First-principles data

Compound, Space group, Case, Theory, Electron work function [eV], experiment
ordered Hf0.5Ti0.5Si (010), "P2_1/m, monoclinic", thickness t = 7.4 Å, optB86b-vdW, 4.0, -
TiSi, -, "(010) film, about 8 Å thick, with Ta for the outermost Ti", LDA, 4.2, -
hcp elemental silver (11-20), "P6_3/mmc, hexagonal", thickness t = 5.9 Å, LDA, 4.6, Ag (Fm-3m): work function 4.3 eV (bulk)
NiAs-type chromium(II) telluride (10-10), -, thickness t = 14.0 Å, PBEsol, 4.6, -
Hf2TiC3, I4/mmm, "(110) surface, 11.3 Å film", r2SCAN, 4.2, -
W2MoGe2Si4 (010), "Imm2, orthorhombic", thickness t = 19.6 Å, WC, 4.9, -
Sc2YN3 (10-10), "P-3m1, trigonal", thickness t = 11.3 Å, PBE, 3.6, -
copper chromium disulfide (11-20), "R3m, rhombohedral", thickness t = 5.2 Å, LDA, 5.1, -
HfN, P63/mmc, "(10-10) surface, 5.4 Å film", r2SCAN, 4.0, HfN (Fm-3m): work function 3.7 eV
HfZr3, P63/mmc, "(0001) surface, 10.2 Å film", PBE, 4.5, -
Ag3Al4, R3m, "(11-20) surface, 5.8 Å film", PBEsol, 4.2, -
SrAl2Si2 (10-11), "P-3m1, trigonal", thickness t = 9.8 Å, PBE, 4.2, -